First-principles data

Task: estimate the HSE06 ΔSCF on r2SCAN+rVV10 geometries result for a surface O atom (bonded to Al, and to Hf of the adsorbate; accepting an H bond from N; level with the adsorbate-free surface's top heavy atom) beside the adsorbed product of the step O-H* + Hf(NMe2)4 → O-Hf(NMe2)3* + HNMe2 on (10-10)-oriented AlN whose outermost Al atoms each carry one OH and whose outermost N atoms each carry one H (surface coverage 1.08 nm⁻²) (remark: its lab check passed, but had no case like this; the surface is metastable, as it has a lower form; the product may have lower forms).
Answer: O 1s binding energy (referenced to the vacuum level of the adsorbate-free surface, calibrated to one measured line) 534.46 eV

Q: What does r2SCAN give for a-HfO2/a-InGa3Zn2O8 interface with a nearby oxygen vacancy (d = 5.5 Å from interface 2 into a-HfO2, local coordination 4 × Hf, EF = EV (a-InGa3Zn2O8), μ ref. O2 molecule) (remark: one site in one model; a nearby site is lower; a lower state of another sort isn't counted; a lower structure may be missing; not checked against measurements)?
A: The formation energy, charge state +2 is 1.35 eV.

Task: estimate the r2SCAN-D4//ωB97X-D3(BJ) result for gaseous Co(SiCl3)⁻ (quartet, anion of: (trichlorosilyl)cobalt) (remark: the doublet is spin-contaminated, so the true gap may differ much; a ground state's spin is unsure).
Answer: electronic energy of the S = 1/2 state relative to the S = 3/2 state 0.02 eV

Q: What does PBEsol ΔSCF on r2SCAN+rVV10 geometries give for an F atom (bonded to Al of the surface; one of 3 alike) of reacted NF3 (split into NO (with O from the slab, with no bond to the surface) and 3 × F (on Al)) on bare α-Al2O3 (0001) substrate (surface coverage 0.73 nm⁻²) (remark: not checked against measurements; other products may be lower)?
A: The ΔEB(F 1s) relative to N-bonded F in NF3 gas is -5.38 eV.

Task: estimate the rev-vdW-DF2//r2SCAN+rVV10 result for trimethylaluminium adsorbed on a full inhibitor layer of acetic acid (bound by AcOH → C2H3O2* + ½ H2; 7.6 per nm²), less one molecule per cell, on clean (0001) surface of ruthenium (1.57 nm² of surface per supercell) (remark: not checked against measurements; the inhibitors move aside, over an unknown barrier).
Answer: molecular adsorption energy (negative if bound) -0.54 eV

Task: estimate the LAK ΔSCF on r2SCAN geometries result for an O atom (neighbours Ga at 1.83 Å (which has 4 O), Ga at 1.89 Å (4 O), Zn at 1.92 Å (4 O); 2.41 Å from the defect) at an O vacancy (charge 0; the missing O was bonded to 3 Ga; nearest metals Ga at 1.5 Å, Ga at 1.7 Å, Ga at 2.6 Å, Ga at 3.4 Å and Zn at 3.4 Å) in amorphous indium gallium zinc oxide with an atomic ratio of In:Ga:Zn = 1:2:1 (remark: not checked against measurements; a learned potential made the glass).
Answer: XPS chemical shift ΔEb of the O 1s level relative to its mean in the defect-free film 0.40 eV

Q: What does CCSD(T)//ωB97X-D3(BJ) give for the electron-induced loss of a singly charged hydrogen cation from gas-phase HCOCl leaving neutral ClCO and 2 free electrons (remark: not checked against measurements)?
A: The 0 K thermochemical threshold energy is 17.46 eV.

Task: estimate the HSE06 on r2SCAN geometries result for a Zn atom (bonded to 4 O; 3.25 Å from the defect) at interstitial H (charge +1; as a hydroxyl; nearest metals Ga at 2.3 Å, Zn at 2.5 Å, In at 2.6 Å, In at 2.9 Å and Ga at 2.9 Å) in amorphous indium gallium zinc oxide with an atomic ratio of In:Ga:Zn = 1:3:6 (remark: such values missed their lab check; a learned potential made the glass).
Answer: ⁶⁷Zn C_Q 28.7 MHz

Q: What does ωB97M-V//ωB97X-D3(BJ) give for gaseous SiMe3(NEt2) (name: (diethylamino)trimethylsilane)?
A: The contribution of nitrogen 2p atomic orbitals to the molecular orbital that loses an electron on vertical ionization is 69 %, the contribution of carbon 2p atomic orbitals to the molecular orbital that loses an electron on vertical ionization is 18 %, the contribution of hydrogen 1s atomic orbitals to the molecular orbital that loses an electron on vertical ionization is 8 % and the root-mean-square (RMS) radius of the orbital from which the electron is removed in vertical ionization is 1.7 Å.

Task: estimate the optB88-vdW//rev-vdW-DF2 result for the reaction Al(CH3CH(CH3)O)I* → AlI* + CH3CH(CH3)O* on Al-terminated γ-TiAl(110) (remark: this method puts whole depositions too far uphill).
Answer: energy change of the surface reaction, each species adsorbed on its own 0.38 eV

Q: What does r2SCAN + T-matrix and Boltzmann transport give for Cl on C's site in 4H-SiC in P63mc (4H polytype, hexagonal (h) C site, charge +3, no free-carrier scattering, 1e20 defects/cm³) (remark: this method missed its lab check on dopants that give free carriers)?
A: The average phonon-defect scattering rate at 2 THz due to the mass difference only is 0.052 ns⁻¹, the average phonon-defect scattering rate at 3 THz due to the mass difference only is 0.28 ns⁻¹, the average phonon-defect scattering rate at 4 THz due to the mass difference only is 1.0 ns⁻¹, the average phonon-defect scattering rate at 6 THz due to the mass difference only is 7.9 ns⁻¹, the average phonon-defect scattering rate at 8 THz due to the mass difference only is 47 ns⁻¹ and the average phonon-defect scattering rate at 12 THz due to the mass difference only is 23 ns⁻¹.

Q: What does HSE06-D3(BJ)//r2SCAN+rVV10 give for the etch step *OH + *OH → *O + H2O(g) (H2O forming from OH and a neighbouring OH; once the site has reacted with 2 HCl) on pristine MgO(100) (simulation box with 1.41 nm² in-plane area) (remark: not checked against measurements; includes a rearrangement after desorption)?
A: The desorption energy of the gas-phase product is -0.17 eV.

Task: estimate the ωB97X-D3(BJ) result for gaseous ZrClBr⁺ (doublet, cation of: bromochlorozirconium).
Answer: stockholder (Hirshfeld) charge on Zr 1.02 e, stockholder (Hirshfeld) charge on Cl -0.04 e, stockholder (Hirshfeld) charge on Br 0.02 e, unpaired spin population on zirconium from Hirshfeld analysis 0.98, unpaired spin population on chlorine from Hirshfeld analysis 0.01 and unpaired spin population on bromine from Hirshfeld analysis 0.01

Task: estimate the PW6B95-D3(BJ)//ωB97X-D3(BJ) result for the gas-phase abstraction InCl3 + SiCl3 → InCl2 + SiCl4.
Answer: reaction enthalpy ΔHr (298 K) -99.7 kJ/mol

Task: estimate the ωB97M-V//PBE0-D3(BJ) result for the gas-phase reaction SeHI → Se + HI (remark: not checked against measurements; spin-orbit coupling is treated only roughly).
Answer: ΔrH(298 K) 181.9 kJ/mol, reaction free energy at 298 K and 1 bar 152 kJ/mol, reaction free energy at 500 K and 1 bar 131 kJ/mol and reaction free energy at 700 K and 1 bar 111 kJ/mol

Q: What does r2SCAN give for a Si vacancy near the interface of SiO2 on Si(001) (model 3) (2.0 Å into the Si from interface 2, at a site bonded to 4 Si) (remark: one site in one model; the defect moves or rebonds away from this site; includes a wider rearrangement of the stack; not converged with the cell's size; the same calculation in HSE06 missed its lab check)?
A: The effective U for charge state 0 is 2.67 eV and the effective U for charge state -1 is 0.05 eV.

Task: estimate the transition-state theory on rev-vdW-DF2//r2SCAN+rVV10 result for the reaction HfCp(NMe2)3 → C11H22HfN3* + H* (by C-H scission; HfCp(NMe2)3 = (cyclopentadienyl)tris(dimethylamido)hafnium) at a full inhibitor layer of CF3COOH (bound by CF3COOH → C2OF3* + O* + ½ H2; 3.4 per nm²) on bare W(110) (1.48 nm² cell, gas at 10 Pa) (remark: not checked against measurements; the adsorbed precursor is ionized, so this holds only at about one per cell; with estimated vibrations).
Answer: lg(k/s⁻¹) for the reaction starting from the adsorbed state, 250 °C 10.5

Q: What does RPBE//r2SCAN+rVV10 give for the reaction Al(CH3)3(g) → Al(CH3)2* + CH3* (dissociative adsorption; Al(CH3)2 goes to the N atom and CH3 to the In atom) at two bonded surface atoms (bare In and bare N) on clean InN(10-10) surface (slab model with a 1.61 nm² lateral cell) (remark: not checked against measurements)?
A: The precursor-state adsorption energy before reaction (negative = bound) is -0.95 eV and the reaction energy relative to the separated reactants is -1.65 eV.

Q: What does HSE06-D3//r2SCAN+rVV10 give for adsorbed NO on Si(111):H with every surface Si site bearing one H (0.87 intact molecules per nm²) (remark: not checked against measurements; at best metastable, as a reacted form is lower in r2SCAN+rVV10)?
A: The electronic adsorption energy ΔE_ads, exothermic negative is -0.10 eV.

Task: estimate the r2SCAN result for a single interstitial Cu atom in a-Y2O3 (net charge 0, mean of per-cell minimum-energy sites) (remark: not checked against measurements; a learned potential made the glass; charge or spin leaves the guest in some cells; the glass settled further in some cells).
Answer: solution energy with bulk copper as the reference state 1.58 eV and solution energy relative to a free Cu atom -2.32 eV

Q: What does r2SCAN+rVV10 on rescaled rev-vdW-DF2 geometries give for substitutional N on one Al site 2.3 Å below the Al-terminated θ-CuAl2(001) surface (nitrogen relaxes away from the ideal site) (remark: the same calculation in rev-vdW-DF2 missed its lab check on pure metals; metastable, as a structure with a displaced host atom lies lower)?
A: The E_form(N_Al) with respect to NH3(g) − 3/2 H2(g) and solid Al is 1.11 eV.

Task: estimate the r2SCAN with HSE06 band edges result for an interstitial Si atom (Si_i) in cubic Sc2O3 (at the chemical-potential limit giving the lowest formation energy, Δμ(Si) = 0 eV (elemental reference)) (remark: a lower state may be missing; an unsure finite-size correction; not checked against measurements).
Answer: formation energy in the +4 charge state with the Fermi level at the valence band maximum -10.20 eV, formation energy in the +3 charge state with the Fermi level at the valence band maximum -5.80 eV and formation energy for EF in the middle of the band gap 1.18 eV

Q: What does r2SCAN give for S-doped InP (F-43m, 6.1×10²⁰ cm⁻³, 3.12% of P sites substituted) (without spin-orbit coupling, r2SCAN+rVV10 cell size and shape kept as before doping, periodically spaced neutral dopants) (remark: not checked against measurements)?
A: The root-mean-square matrix element for electron scattering by dopants, multiplied by the cell volume, at wavevector transfer 0.93 Å⁻¹ and 0.90 eV from the band edge is 110 eV Å³.

Q: What does harmonic transition-state theory on RPBE//rev-vdW-DF2 give for the reaction Rh(EtCp)(cod)* → Rh(cyclo[CH2CH2CHCHCH2CHCHCH])(EtCp)* + H* on Rh(111) (cod: 1,5-cyclooctadiene) (remark: the reactant is unbound in this method, so this means little)?
A: The log10(kf/s⁻¹) at 200 °C is 5.3, the log10(kf/s⁻¹) at 300 °C is 6.6 and the log10(kf/s⁻¹) at 400 °C is 7.5.